We ran r2SCAN on NaRb$_7$Si$_8$ (#205) and found that its average net Bader charge per Rb atom is 0.75 e, its average net Bader charge per Na atom is 0.79 e and its average net Bader charge per Si atom is -0.75 e.
We ran r2SCAN+rVV10 on Ag$_2$CdGeSe$_2$Te$_2$ (#5) and found that its average net Bader charge per Ag atom is 0.23 e, its average net Bader charge per Cd atom is 0.71 e, its average net Bader charge per Ge atom is 0.75 e, its average net Bader charge per Te atom is -0.33 e and its average net Bader charge per Se atom is -0.63 e.
We ran r2SCAN on Co3PdAl4 (P4/mmm) and found that its average net Bader charge per Co atom is -2.04 e, its average net Bader charge per Pd atom is -1.65 e and its average net Bader charge per Al atom is 1.94 e.
We ran r2SCAN on B$_4$CaPd$_{12}$ (#204) and found that its average net Bader charge per Ca atom is 1.35 e, its average net Bader charge per Pd atom is -0.18 e and its average net Bader charge per B atom is 0.21 e.
When CrMgO$_4$V (#74) is calculated with r2SCAN+U, the average net Bader charge per Mg atom is 1.75 e, the average net Bader charge per Cr atom is 1.85 e, the average net Bader charge per V atom is 1.94 e and the average net Bader charge per O atom is -1.38 e.
When PtZn$_4$Zr$_5$ (#123) is calculated with r2SCAN, the average net Bader charge per Zr atom is 1.23 e, the average net Bader charge per Pt atom is -1.86 e and the average net Bader charge per Zn atom is -1.07 e.
We ran r2SCAN on Pd$_3$Si$_2$Y (#12) and found that its average net Bader charge per Y atom is 1.80 e, its average net Bader charge per Pd atom is -0.77 e and its average net Bader charge per Si atom is 0.26 e.
When Sc6GaSe3S2 (C2/m) is calculated with r2SCAN, the average net Bader charge per Sc atom is 1.60 e, the average net Bader charge per Ga atom is -1.89 e, the average net Bader charge per Se atom is -1.46 e and the average net Bader charge per S atom is -1.66 e.